## RuTeZr (space group F-43m)
SCAN+rVV10 results
directional harmonic mean hole mass ⟨1/m_h*⟩⁻¹: 0.669 m_e

## PtAg3 (space group Pm-3m), -1% uniaxial strain along [001]
HISS results
minimum optical phonon frequency ω_min at the Γ point (imaginary modes negative): 111.0 cm⁻¹